| compound | space group | system | method | result |
|---|---|---|---|---|
| (010)-oriented M'-YTaO4 surface | - | 10.8 Å slab | AM05 | ionization energy 7.37 eV |
| (010)-oriented OsSe2 surface | Pnnm, No. 58 | 11.9 Å slab | DFT (PBEsol) | electron affinity (EA) 4.90 eV |